Compound; Symmetry; Case; Method; Remark; Result
gas-phase dissociative ionization e⁻ + GeHEt → GeEt + H⁺ + 2 e⁻; -; -; B2GP-PLYP-D3(BJ)//ωB97X-D3(BJ); not checked against measurements; minimum energy thermochemically required for the reaction at 0 K 16.41 eV
SiH₂F(ads) → SiHF(ads) + H(ads) on Si-terminated tetragonal WSi₂(112); -; -; RPBE//rev-vdW-DF2; "not checked against measurements; the surface itself rearranges"; reaction energy with each species adsorbed separately -0.23 eV
an isolated pair of neutral Kr and W atoms; -; lowest electronic state found, spin-unrestricted; scalar-relativistic r2SCAN; -; "mean-square total spin ⟨S²⟩ at a distance of 0.8 Å 2.01; mean-square total spin ⟨S²⟩ at a distance of 0.9 Å 2.01; mean-square total spin ⟨S²⟩ at a distance of 1 Å 2.03; mean-square total spin ⟨S²⟩ at a distance of 1.1 Å 0.00; mean-square total spin ⟨S²⟩ at a distance of 1.2 Å 0.00; mean-square total spin ⟨S²⟩ at a distance of 1.3 Å 0.00"
the aqueous equilibrium [Ce(H2O)8]³⁺ + C6H4O2²⁻ ⇌ [Ce(C6H4O2)(H2O)7]⁺ + H2O; -; ligand, in any protonation state: catecholate; ωB97M-V/C-PCM//B3LYP-D4 with no outer waters; the same calculation in ωB97M-V/SMD missed its lab check; common logarithm of the equilibrium binding constant at 25 °C 42.4
gamma-MgAgSb; -; -; DFT (r2SCAN); without dispersion, so weakly bound layers or chains may lie too far apart; lattice parameter along the a axis 6.511 Å
gas-phase dissociative ionization e⁻ + GeMe3(CF3) → GeMe2(CF3)⁺ + CH3 + 2 e⁻; -; -; ωB97M-V//ωB97X-D3(BJ); not checked against measurements; minimum energy thermochemically required for the reaction at 0 K 10.70 eV
Al(Me-amd)(CH3)2 adsorbed on Ru(0001); -; Me-amd: N,N'-dimethylacetamidinate; rev-vdW-DF2; "a bond is so stretched that an adsorbate may be little more than its pieces; some starts fell apart, so it may be short-lived"; "longest Al-N bond length in the adsorbate 2.47 Å; longest C-N bond length in the adsorbate 1.47 Å; C–C bond distance in the adsorbate 1.51 Å"
GaN (101̄0) surface, otherwise clean; -; "reaction NH2* → NH* + H* (decomposition of an adsorbed fragment; the group's H moves to a surface N atom that is three or more bonds from its site, and its N atom bonds to a surface Ga atom that is two bonds from its site) at two bonded surface atoms (Ga-NH2 and N-H), A = 1.32 nm² per surface cell"; r2SCAN+rVV10; this method missed its lab check on barriers; "activation energy referenced to an intermediate 1.52 eV; reverse activation barrier E_a(rev) 1.13 eV"
HI adsorbed on Al-terminated θ-CuAl2(001) precovered with 13.7 O per nm²; -; 1.46 nm² cell; r2SCAN+rVV10//rev-vdW-DF2; "the same calculation in rev-vdW-DF2 missed its lab check on clean surfaces; the surface itself rearranges; the layer rearranges into a lower form than its reference; an adsorbed state may be short-lived; the layer has a lower arrangement that the search missed; may include a further rebuilding of the surface; it binds differently on the clean surface"; ΔE_ads relative to the clean surface (positive = weaker adsorption) 0.29 eV
rutile SnO₂; P4₂/mnm; Si replacing O; r2SCAN with HSE06 band edges; "an unsure finite-size correction; the host's gap may be too narrow; the carriers probably lie mostly on the host's atoms"; "E(6+/4+) - E_VBM 1.42 eV; E_CBM - E(6+/4+) 1.43 eV"
single Na atom on free-standing ML 1H-MoS₂ with one empty S column; -; adsorption minimum, periodically repeated 79-atom sheet; HSE06+rVV10 on r2SCAN+rVV10 geometries; -; "ε_HOMO relative to E_vac on the atom's side -5.22 eV; lowest unoccupied level relative to vacuum on the atom side -4.01 eV"
the gas-phase reaction [Ba(NEt2)2]2 → 2 Ba(NEt2)2; -; -; a collision-limit estimate on r2SCAN-D4//PBE0-D3(BJ); not checked against measurements; "log10 of the upper limit to the high-pressure-limit rate constant (s⁻¹) at 200 °C 1.4; log10 of the upper limit to the high-pressure-limit rate constant (s⁻¹) at 300 °C 4.9; log10 of the upper limit to the high-pressure-limit rate constant (s⁻¹) at 400 °C 7.4"
O interstitial in 10:1:1 (In:Ga:Zn) amorphous In-Ga-Zn oxide; -; site relaxing to an O–O peroxide dimer in the 0 charge state, with neighbors Zn at 2.00 Å and In at 2.14 Å on one end, two In at 2.17 and 2.41 Å on the other; HISS; "a learned potential made the glass; not checked against measurements, and a related check on crystals missed; one site in one model"; "E_CBM - E(0/2−) 1.03 eV; E(0/2−) - E_VBM 1.88 eV"
In3AlAs4; P-43m; H on As's site, an ordered alloy; hybrid DFT (HSE06); -; "most positive thermodynamically stable charge state 2 e; lowest stable net charge 0.00 e"
Mo(CH3NCH2)(N(CH3)2) adsorbed on Mo/N-terminated β-Mo2N(001); -; -; RPBE//rev-vdW-DF2; the same calculation in rev-vdW-DF2 missed its lab check; E_f (vs. Mo(s), CH₄(g), NH₃(g), H₂(g)) 4.89 eV
amorphous InGaZnO4 (cooled at 3 K/ps); -; Zn atom (bonded to 4 O at 1.92 to 2.39 Å), defect-free, quenched sample 1; HSE06 on r2SCAN geometries; "such values missed their lab check; a learned potential made the glass"; ⁶⁷Zn NMR quadrupolar coupling parameter C_Q 37.3 MHz
bare MgO(100); -; "surface O atom (bonded to 5 Mg, and to Zn of the adsorbate; 0.1 Å above the adsorbate-free surface's top heavy atom) beside intact adsorbed ZnEt2, coverage 0.71 per nm²"; r2SCAN ΔSCF on r2SCAN+rVV10 geometries; its lab check passed, but had no case like this; "O 1s BE (vs. E_vac of the adsorbate-free surface, one-point calibration to experiment) 534.07 eV; O 1s CLS relative to the substrate component 0.20 eV; O 1s core-level shift excluding final-state screening, relative to the same line of the substrate 0.61 eV; O 1s XPS shift due to final-state effects, measured from the substrate's own peak -0.41 eV"
electron-impact cracking of SnCl₂(NH₃) gas to SnCl₂⁺ + NH₃ + 2e⁻; -; -; CCSD(T)//ωB97X-D3(BJ); not checked against measurements; minimum energy thermochemically required for the reaction at 0 K 10.90 eV
gaseous PHF⁻; -; singlet, anion of: fluorohydridophosphorus; ωB97X-D3(BJ); -; "net atomic charge of phosphorus in the Hirshfeld scheme -0.61 e; net atomic charge of hydrogen in the Hirshfeld scheme -0.10 e; net atomic charge of fluorine in the Hirshfeld scheme -0.29 e"
fluorinated monoclinic ZrO2(-111), with 18.0 F per nm²; -; ligand transfer F* + TiCl4 → Cl* + TiFCl3, which hands Cl to a top Zr atom (originally bonded to 5 F and 3 O), 1.33 nm² cell; transition-state theory on r2SCAN+rVV10; "this method missed its lab check on barriers; a higher saddle may lie on the way; a lower path may exist; the products lie above the transition state; the starting site has a lower form; the surface is metastable, as it has a lower form"; "log10 of the pseudo-first-order rate constant in s⁻¹ per free site, from the gas at 1 Torr and 150 °C 1.3; log10 of the pseudo-first-order rate constant in s⁻¹ per free site, from the gas at 1 Torr and 250 °C 1.1; log10 of the pseudo-first-order rate constant in s⁻¹ per free site, from the gas at 1 Torr and 350 °C 1.0; common logarithm of the elementary-step rate constant in s⁻¹ at 150 °C, referenced to the adsorbed state 3.5; common logarithm of the elementary-step rate constant in s⁻¹ at 250 °C, referenced to the adsorbed state 5.4; common logarithm of the elementary-step rate constant in s⁻¹ at 350 °C, referenced to the adsorbed state 6.7"
Cl substituting for Al at the metastable form of the coincidence interface of Al-terminated θ-CuAl2(001) with Ta-terminated WC-type TaN(0001); -; one solute atom per 1.08 nm², matched at 3:15 surface cells, rotated by 15°, TaN strained by 0.1% and -3.7%; RPBE; "the same calculation in r2SCAN missed its lab check; an idealized interface, with no sites tried inside the TaN; the clean interface may be only metastable; the fracture surfaces are metastable; the conductor would break within itself first"; solute-induced change in the work of separation per solute atom in the Rice-Wang model, solute on the CuAl₂ side after fracture (negative = embrittling) -3.21 eV
gas-phase dissociative electron capture by [SiCl₂(py)] producing [SiCl₂]⁻ and neutral pyridine; -; py: pyridine; r2SCAN-D4//ωB97X-D3(BJ); not checked against measurements; minimum energy thermochemically required for the reaction at 0 K -0.27 eV
Hf(NH₂)Cl₄/HfN(100) with mixed Hf/N termination; -; -; rev-vdW-DF2; the program warned about an electronic state; "minimum adsorbate–surface Hf–N distance 2.26 Å; shortest Hf(adsorbate)–Hf(surface) bond length 3.31 Å; minimum adsorbate–surface Cl–Hf distance 2.57 Å; minimum adsorbate–surface N–Hf distance 2.25 Å; longest Hf-Cl bond length in the adsorbate 2.56 Å; intra-adsorbate Hf–N bond length 2.20 Å"
Ge-for-Ga substitution at the (101̄0) 180° domain wall of wurtzite-structure GaN; -; inversion boundary IDB* with zigzag structure, defect with q = +1, periodic wall area 99 Å² per defect, wall moved without bending; r2SCAN+rVV10; "not checked against measurements; uncorrected for its images' field, which can attract the wall"; "activation energy of the single wall step that crosses the defect, taken in the easier direction 3.562 eV; E_a for the wall step through the defect, harder direction 3.704 eV; highest overall energy barrier for domain-wall motion past the defect in the easier direction 3.598 eV; maximum cumulative energy rise as the domain wall passes the defect, harder direction 3.704 eV"
Pb₂P₃O₁₀; Cm; r2SCAN-relaxed structure, c < a < b; r2SCAN + spin-orbit coupling + Boltzmann transport with a constant relaxation time; "the same calculation in r2SCAN missed its lab check on Hall coefficients for a constant mean free path; a component's sign depends on the scattering that is assumed; so anisotropic that a polycrystal's value can lie far from the mean"; ordinary R_H at 295 K (low-field limit, directional average, negative if electron-like) 3.80 ×10⁻¹⁰ m³/C
bare (111)-oriented copper surface; -; "I atom (in ISi; bonded to Si) of reacted SiI4 (split into ISi (on Cu) and 3 × I (on Cu)), θ = 1.14 nm⁻²"; RPBE ΔSCF on r2SCAN+rVV10 geometries; "its lab check passed, but had no case like this; other products may be lower; a charge-transfer final state, so the main line may lie higher"; iodine 3d5/2 electron binding energy below the Fermi level after calibration against a single experimental peak 619.64 eV
gas-phase dissociative attachment (e + CO(OH)₂ → OH⁻ + HOCO); -; parent molecule: carbonic acid; CCSD(T)//ωB97X-D3(BJ); not checked against measurements; minimum energy thermochemically required for the reaction at 0 K 2.99 eV
amorphous indium-zinc oxide (1:3 In:Zn); -; O atom (neighbours Zn at 1.95 Å (which has 4 O), Zn at 2.12 Å (4 O), In at 2.13 Å (5 O), In at 2.15 Å (5 O)), defect-free, melt-quenched sample 3, broadened by 1 eV, energy scale aligned to the experimental peak of ZnO; LAK with a full core hole on r2SCAN geometries; "not checked against measurements; a learned potential made the glass"; "maximum cross-section σ_max of the 1st of 3 O K-edge absorption peaks 0.76 Mb; O K-edge XAS peak cross-section (peak 2 of 3) 0.90 Mb; O K-edge absorption cross section at the 3rd of 3 peaks 0.94 Mb"
TiN; -; Ti vacancy complexed with W replacing Ti, minimum-energy geometry along the jump path; DFT (PBEsol); "a rival form or path lies close; not checked against measurements"; relaxation volume ΔV_rel -2.2 Å^3
TaN(001)/amorphous Al₂O₃/TaN(001) MIM structure; -; interface number 2; LAK; "one small model of the interface; the same calculation in HSE06 failed its lab check on electron barriers"; hole barrier height from the Fermi level to the oxide VBM 3.87 eV
gaseous CCl2CCl; -; -; ωB97M-V//ωB97X-D3(BJ); not checked against measurements; adiabatic ionisation potential (AIP) 8.68 eV
H interstitial in 4:1:1 (In:Ga:Zn) amorphous In-Ga-Zn oxide; -; charge state -1, H bonded to two In atoms (1.85 and 2.09 Å), closest O 2.69 Å away from H; DFT (r2SCAN); "a learned potential made the glass; this method's wavenumbers just missed their lab check"; "largest harmonic wavenumber of the hydrogen vibrations 1395 1/cm; Bader charge of the hydrogen atom -0.46 e"